First-principles data

PBEsol ΔSCF on HSE06 geometries predicts that a Ga atom (bonded to 3 N at 1.97 to 2.01 Å; 1.9 Å from the defect's centre; 5.9 Å into the Al0.25Ga0.75N from the interface at the Ga face (0001) of Al0.25Ga0.75N) at an N vacancy (charge 0; spin moment 1 μB; 6.1 Å into the Al0.25Ga0.75N from the interface at the N face (000-1) of Al0.25Ga0.75N) in a stack of Al2O3-on-Al0.25Ga0.75N heterostructure with (0001) substrate orientation (remark: atoms' shifts narrowly missed their lab check; one small model of the interface; the glass has partly ordered) has an initial-state part of the Ga 2p shift (relative to the same atom without the defect) of 0.07 eV and a final-state (screening) part of the Ga 2p shift (relative to the same atom without the defect) of -0.51 eV.